Ag3CuSe2 in No. 166 / PET-OMAD-S (machine-learned potential) / energy relative to the R32 structure 164.6 meV/atom